At the DFT (r2SCAN) level, fluorine in an interstitial position next to hydrogen in an interstitial position in c-In2O3 (charge 0, C1 symmetry, local vibrational mode: the 3rd highest of 6, a bend or wag of H across its bond to O) shows a fraction of the mode's kinetic energy localized on the defect's H atom of 0.94, a normalized kinetic energy distribution (KED) weight in the mode for a neighboring O atom 0.98 Å away from the defect's H of 0.04 and a displacement angle θ relative to ⟨110⟩ (defect H) of 15 deg. According to DFT (r2SCAN), a boron-on-silicon substitution next to a boron-on-silicon substitution in alpha-quartz SiO2 (charge -1, C1 symmetry, local vibrational mode: the highest of 3, in a phonon gap) has a modal KE fraction on the defect B with the smaller d_min(B–O) of 0.33, a fraction of the mode's kinetic energy on the defect B atom that is farther from its nearest O of 0.16, a modal KE fraction (nearby Si, higher value of 2) of 0.14, a normalized kinetic energy distribution (KED) weight in the mode for a neighboring O atom 1.43 Å away from the defect's B of 0.05, a normalized kinetic energy distribution (KED) weight in the mode for a neighboring O atom 1.44 Å away from the defect's B of 0.03 and a fractional contribution of a nearby silicon atom to the kinetic energy of the mode (lesser of 2 such contributions) of 0.02. At the DFT (r2SCAN) level, Au on Si's site next to interstitial O in diamond cubic Si (Fd-3m) (charge +1, Cs symmetry, local vibrational mode: the 2nd highest of 2, mostly of atoms other than the defect's O) shows a mode KE fraction on one Si (1.64 Å from defect O) of 0.49, a mode KE fraction on one Si (1.62 Å from defect O) of 0.43 and a fraction of the mode's kinetic energy localized on the defect's O atom of 0.05. According to DFT (r2SCAN), a boron-on-gallium substitution next to a fluorine-on-nitrogen substitution in GaN (charge 0, C3v symmetry, local vibrational mode: the 4th highest of 5, 2-fold degenerate, in a phonon gap) has a fraction of the mode's kinetic energy on an N atom 1.61 Å from the defect's B (larger fraction of 2 such atoms) of 0.21, a fraction of the mode's kinetic energy on an N atom 1.61 Å from the defect's B (smaller fraction of 2 such atoms) of 0.21, a normalized kinetic energy distribution (KED) weight in the mode for a neighboring N atom 1.62 Å away from the defect's B of 0.20, a fraction of the mode's kinetic energy localized on the defect's B atom of 0.18 and a fraction of the mode's kinetic energy localized on the defect's F atom of 0.03.